Simulation summary

1. C9H11NO3S (space group P2_1/m, no. 11): r2SCAN+rVV10 m*_DOS (electrons) 12 mₑ, effective density of states in the conduction band at 300 K 1e+21 per cm³, E_CB2 − E_CB1 0.00 eV, effective mass of a hole (m*h) 21 mₑ, effective hole mass for density of states calculations 13 mₑ, VB effective density of states at 300 K 1.1e+21 per cm³
2. Ca2PdZn4Ga3 (space group P-4m2, no. 115): r²SCAN spectral reflectance R(λ) at 450 nm 56 %, spectral reflectance R(λ) at 550 nm 65 %, spectral reflectance R(λ) at 633 nm 62 %, spectral reflectance R(λ) at 650 nm 64 %
3. SiH2Se (space group Pnna, no. 52): r2SCAN+rVV10 energy separation between the two highest valence bands 0.10 eV
4. Ba3Rh2O7 (space group I4/mmm, no. 139): r²SCAN formation energy -2.00 eV atom⁻¹
5. TlMnP3O9 (space group Pnma, no. 62): r2SCAN+U electron effective mass along a 0.91 mₑ, effective electron mass in the b direction 1.1 mₑ, electron effective mass along [001] 14 mₑ
6. Cu5Ga4 (space group P-1): r²SCAN resistivity × MFP, worst axis 12.8 ×10⁻¹⁶ Ω m²
7. Er11In6Ge4 (space group I4/mmm, no. 139): r²SCAN dNN(Er–Ge) 2.78 Å, first-neighbor distance r(In–In) 2.92 Å, dNN(Er–In) 3.04 Å
8. Sr3Pt2Sn2 (space group Pbcm): r²SCAN resistivity × MFP, worst axis 120 ×10⁻¹⁶ Ω m²